Calculated properties

* pre-reactive complex for the protonolysis reaction Nb(CH3O)3F2 + CH3OH → Nb(CH3O)4F + HF in the gas phase, singlet spin state: ωB97X-D3(BJ) entropy at 298 K and 1 bar relative to the separated reactants -156.0 J/(mol K), total Hirshfeld charge on the first reactant's atoms -0.18 e
* a single Mn adatom on Ag(111) under 1.5% of biaxial tension: r²SCAN+rVV10 (remark: not checked against measurements) hopping diffusion barrier in the easiest direction 0.048 eV
* transition state of fluorine in-diffusion at the (111) surface of molybdenum, between the most stable absorbed states of F at depths ≤ 2.15 Å and 2.15–4.3 Å, at 1.9 atoms/nm²: rev-vdW-DF2 vibrational frequency of F in the fixed host (lower of two modes across the path) 377 cm⁻¹, vibrational frequency of F in the fixed host (higher of two modes across the path) 635 cm⁻¹
* yttrium- and cerium-doped Pca2_1 HfO2 with the two dopants on 6.25% and 3.12% of the cation sites respectively and 1.56% of the O sites vacant for charge compensation, zero stress, one Hf29Y2CeO63 special quasirandom structure (SQS): HSE (remark: not checked against measurements) theoretical band gap (counting any defect levels) 3.74 eV
* alpha-quartz SiO2, Ir at the Si position, charge -1, spin 1, about C2 symmetry, nucleus: Si with 4 O at 1.60 to 1.63 Å, 3.03 Å from the atom with the most spin, mean of 2 alike: HSE (remark: the isotropic part lacks core polarization) principal ²⁹Si hyperfine value (smallest in size) 0.70 MHz, principal ²⁹Si hyperfine value (middle in size) 1.04 MHz, principal ²⁹Si hyperfine value (largest in size) -1.60 MHz
* the reaction SiI3N(CH3)2* → SiI2N(CH3)2* + I* on Si-terminated ZrSi2(021) (axes c < a < b): harmonic transition-state theory on RPBE//rev-vdW-DF2 (remark: the reactant is unbound in this method, so this means little) log10 of the forward rate constant in s⁻¹ (200 °C) 11.9, log10 of the forward rate constant in s⁻¹ (300 °C) 12.0, log10 of the forward rate constant in s⁻¹ (400 °C) 12.0
* the transition state of the gas-phase abstraction Mo((CH3)3CN)2Cl2 + OH → Mo(CH3C(CH2)(CH3)N)((CH3)3CN)Cl2 + H2O, doublet path: ωB97X-D3(BJ) C-H distance (breaking bond) 1.23 Å, C-H Mayer bond order (breaking bond) 0.67, O-H distance (forming bond) 1.30 Å, O-H Mayer bond order (forming bond) 0.41
* amorphous Ga-Zn oxide (Ga:Zn = 5:1), O atom (bonded to 3 Ga; 3.86 Å from the defect) (the higher in coupling of 2 such) at an O vacancy (charge 0; the missing O was bonded to 3 Ga; nearest metals Ga at 1.5 Å, Ga at 1.7 Å, Ga at 2.9 Å, Ga at 3.0 Å and Zn at 3.5 Å): LAK on r²SCAN geometries (remark: such values missed their lab check; a learned potential made the glass) quadrupole coupling C_Q of ¹⁷O 5.13 MHz